ordered In0.75Ga0.25As0.875Sb0.125 (space group Cm, monoclinic), germanium on the indium site (GeIn) (site 2 of 6), 1-in-18 replacement by r2SCAN+rVV10+SOC (remark: doubtful: it includes the strain energy of another functional's geometry) -> substitutional energy 1.23 eV
Ru3CoAl4 (space group P4/mmm, tetragonal), gallium on the cobalt site (GaCo), 1-in-4 replacement by DFT-r2SCAN -> density of states within about 0.4 eV of the Fermi energy 0.601 states/eV per atom
ordered Rb0.8K0.2I (space group I4/mmm, tetragonal), (001) slab, slab thickness = 18.1 Å by DFT-r2SCAN -> electron affinity 1.32 eV
FeCo3 (space group I4/mmm, tetragonal), (100) slab, slab thickness = 3.5 Å by DFT (LDA) -> magnetization M 2.07 μB per atom
Pd2In3 (space group P-3m1, trigonal) by DFT-HSE06 -> density of states within about 0.4 eV of the Fermi energy 0.242 states/eV per atom
KCl3 (space group P-1), (001) surface, 7.6 Å film by mTASK -> VBM depth below vacuum 7.56 eV
Pt4In (space group I4/m, tetragonal), (100) slab, slab thickness = 6.3 Å by DFT-PBEsol -> computed Eg 0.00 eV
VPd6Sb (space group P4/mmm), neutral Sb-on-V antisite, 32-atom cell by DFT-r2SCAN -> spin polarization near the Fermi level 32.06 %, total magnetic moment per cell 6.397 μ_B, largest single-site spin moment (m_max) 2.022 μ_B